Simulation summary

Formula  Method  Remark  Hole tunneling barrier [eV]
a-Hf0.6B0.4O1.8/GaN  r2SCAN with hybrid band edges  a learned potential made the glass  1.244